Simulation summary

crystal  space group  method  calculated band gap [eV]
TiW$_2$SnS$_8$  C2/m  GFN1-xTB (tight binding)  0.00